## KBa2Nb3O9 (space group P-3m1), tungsten substituting for niobium (site 2 of 2), 16.7% W-doped
DFT-PBE results
density of states within about 0.4 eV of the Fermi energy: 0.219 states/eV per atom

## Ti4GaAl3 (space group Pmmm)
DFT-r2SCAN results
density of states within about 0.4 eV of the Fermi energy: 0.761 states/eV per atom

## Sr2TiNbO6 (space group P4/mmm), arsenic substituting for oxygen (next to 2 Ti), 16.7% As-doped
DFT-PBEsol results
density of states within about 0.4 eV of the Fermi energy: 0.083 states/eV per atom

## CoTe2 (space group Pnnm), Cd substituting for Co, 1 in 8
AM05 results
density of states within about 0.4 eV of the Fermi energy: 0.678 states/eV per atom

## β-MnO2 (space group P42/mnm), neutral F interstitial, 24-atom cell
r2SCAN+rVV10 results
density of states within about 0.4 eV of the Fermi energy: 0.150 states/eV per atom
total magnetization of the cell: 0.037 μ_B
largest atomic spin magnetic moment: 2.422 μ_B

## Mg10InAs (space group Amm2), cadmium substituting for magnesium (site 6 of 7), 10% Cd-doped
PBE+D3(BJ) results
density of states within about 0.4 eV of the Fermi energy: 0.397 states/eV per atom

## Ta2Nb2SiN2 (space group F222)
DFT-PBE results
density of states within about 0.4 eV of the Fermi energy: 0.504 states/eV per atom

## TiNbC (space group P3m1)
optB86b-vdW results
density of states within about 0.4 eV of the Fermi energy: 0.780 states/eV per atom

## Ta3Nb (space group Fm-3m)
DFT-r2SCAN results
density of states within about 0.4 eV of the Fermi energy: 1.282 states/eV per atom

## TiCoNiSi6 (space group P3m1), Ru substituting for Co, 1 in 4
DFT-r2SCAN results
density of states within about 0.4 eV of the Fermi energy: 0.277 states/eV per atom

## In2NAs (space group R3m), O substituting for N, under -2% of biaxial strain in the (0001) plane (on the ordered crystal's own axes), 1 in 7
DFT-PBE results
density of states within about 0.4 eV of the Fermi energy: 0.248 states/eV per atom

## IrCo3 (space group P-6m2), neutral vacancy on the cobalt sublattice (next to 12 Co), 36-atom supercell
DFT-r2SCAN results
density of states within about 0.4 eV of the Fermi energy: 0.866 states/eV per atom
spin polarization ratio near the Fermi energy: -42.66 %
total magnetization of the cell: 52.57 μ_B
largest atomic spin magnetic moment: 2.051 μ_B

## Co3Ge2Se2 (space group R-3m)
DFT-PBE results
density of states within about 0.4 eV of the Fermi energy: 0.679 states/eV per atom

## Hf2Ti2NbC4N (space group Imm2)
DFT-PBEsol results
density of states within about 0.4 eV of the Fermi energy: 0.255 states/eV per atom
formation energy referenced to the Imm2 phases of Hf2Ti2NbN5 and Hf2Ti2NbC5: -35.78 meV atom⁻¹

## D022 NbAl3 (space group I4/mmm), germanium substituting for aluminum (site 2 of 2), site fraction 1/27
DFT-r2SCAN results
density of states within about 0.4 eV of the Fermi energy: 0.129 states/eV per atom

## WRuSi (space group P31m), neutral W-on-Si antisite (3-fold site), 27-atom cell
rev-vdW-DF2 results
remark: doubtful: the average over energy may be far from the value at the Fermi level itself, and can even change the other way
density of states within about 0.4 eV of the Fermi energy: 0.790 states/eV per atom

## YAl2Ge2 (space group P-3m1), neutral vacancy on the aluminum sublattice, 30-atom supercell
DFT-PBEsol results
density of states within about 0.4 eV of the Fermi energy: 0.250 states/eV per atom

## NbWTe4 (space group P-6m2), neutral Te vacancy (next to 3 W), 24-atom cell
rev-vdW-DF2 results
remark: doubtful
density of states within about 0.4 eV of the Fermi energy: 0.564 states/eV per atom

## PdTeSe (space group P3m1), neutral vacancy on the palladium sublattice, 27-atom supercell
WC results
density of states within about 0.4 eV of the Fermi energy: 0.442 states/eV per atom

## WMo3N4 (space group Cm)
PW91 results
density of states within about 0.4 eV of the Fermi energy: 0.382 states/eV per atom

## Mo3SnS8 (space group P-6m2)
r2SCAN+D3(BJ) results
density of states within about 0.4 eV of the Fermi energy: 0.044 states/eV per atom

## NbWMo (space group P3m1), neutral Mo vacancy, 27-atom cell
DFT-r2SCAN results
density of states within about 0.4 eV of the Fermi energy: 0.612 states/eV per atom

## D0a Cu3Al, zinc substituting for aluminum, 25% Zn-doped
PBE+D3 results
density of states within about 0.4 eV of the Fermi energy: 0.300 states/eV per atom

## K2ZrWO6 (space group P4/mmm), Sb substituting for Zr, 1 in 4
DFT-PBEsol results
density of states within about 0.4 eV of the Fermi energy: 0.030 states/eV per atom

## MnInAl (space group Fmmm), Ge substituting for Al, 12.5% Ge
DFT-PBEsol results
density of states within about 0.4 eV of the Fermi energy: 0.629 states/eV per atom
spin polarization ratio near the Fermi energy: -12.82 %
total magnetization of the cell: 11.37 μ_B
largest atomic spin magnetic moment: 1.740 μ_B

## HfTe2 (space group P-3m1), neutral Hf vacancy, 27-atom cell
DFT-PBE results
density of states within about 0.4 eV of the Fermi energy: 0.377 states/eV per atom

## W2CoNi (space group Pmmm)
LAK results
density of states within about 0.4 eV of the Fermi energy: 0.679 states/eV per atom

## Pt5Ni3Ge2Si6 (space group Pm)
WC results
density of states within about 0.4 eV of the Fermi energy: 0.299 states/eV per atom

## Zr2CN (space group P4/mmm), neutral vacancy on the zirconium sublattice (next to 5 C and 1 N), 48-atom supercell
DFT-r2SCAN results
density of states within about 0.4 eV of the Fermi energy: 0.247 states/eV per atom

## ThWB4 (space group Cmmm), La substituting for Th, 1 in 4
r2SCAN+SOC results
density of states within about 0.4 eV of the Fermi energy: 0.273 states/eV per atom

## PdPtGeSi (space group Pm)
AM05 results
density of states within about 0.4 eV of the Fermi energy: 0.287 states/eV per atom

## FeB-type TiSi (space group Pnma), neutral titanium self-interstitial, 32-atom supercell
DFT-PBEsol results
density of states within about 0.4 eV of the Fermi energy: 0.515 states/eV per atom